First-principles data

We ran r2SCAN on Hf2TiFe2Pd2As4 (Pm) and found that its N_5d(EF) of Hf in states/(eV·Hf atom) is 0.24, its N_3d(EF) of Ti in states/(eV·Ti atom) is 0.43, its N_3d(EF) of Fe in states/(eV·Fe atom) is 0.24, its N_4d(EF) of Pd in states/(eV·Pd atom) is 0.080, its N_4s(EF) of As in states/(eV·As atom) is 0.004 and its N_4p(EF) of As in states/(eV·As atom) is 0.058. We ran r2SCAN on Ti2MoP2 (titanium molybdenum phosphide) (P4/mbm) and found that its electric field gradient Vzz at Ti is 1.53 ×10²¹ V/m², its asymmetry parameter η of the Ti EFG tensor is 0.11, its Ti quadrupolar coupling constant CQ (absolute value) is 9.16 MHz, its highest ν_NQR(Ti) is 1.96 MHz, its electric field gradient Vzz at Mo is -1.40 ×10²¹ V/m² and its asymmetry parameter η of the Mo EFG tensor is 0.00. We ran r2SCAN on Gd3Mg3HgIn2 (P-62m) and found that its ρ × λ (worst axis) is 95.8 ×10⁻¹⁶ Ω m². We ran r2SCAN on the La-Pd-Cu compound La3PdCu3 (Imm2) and found that its mean La Bader volume is 25.5 Å^3, its mean Pd Bader volume is 23.9 Å^3 and its mean Cu Bader volume is 22.0 Å^3. When La2CdO4 (lanthanum cadmium oxide) (C2/m) is calculated with r2SCAN shifted to the HSE06 gap, the index of refraction at 49° to the a-axis for a wavelength of 589 nm is 2.00, the refractive index along the b axis at 589 nm is 2.01 and the 589 nm refractive index for polarization 18° off the c-axis is 2.06. We ran r2SCAN on the Ca-La-Co-Sn compound CaLa2CoSn (P4/mmm) and found that its ε2 at 0.5 eV excluding the intraband (Drude) term is 27, its ε2 at 0.75 eV excluding the intraband (Drude) term is 47, its ε2 at 1 eV excluding the intraband (Drude) term is 42, its ε2 at 1.25 eV excluding the intraband (Drude) term is 25, its ε2 at 1.5 eV excluding the intraband (Drude) term is 20 and its ε2 at 2 eV excluding the intraband (Drude) term is 13. We ran r2SCAN on Zr5Si2Te2 (Cmce) and found that its per-atom electron population of the occupied Te(5p) states is 4.3 and its barycentre of the filled part of the Te 5p band referenced to the Fermi energy is -4.50 eV. We ran r2SCAN on the Nb-Ir compound Nb8Ir (I4/mmm) and found that its N_4d(EF) of Nb in states/(eV·Nb atom) is 0.70 and its N_5d(EF) of Ir in states/(eV·Ir atom) is 0.31.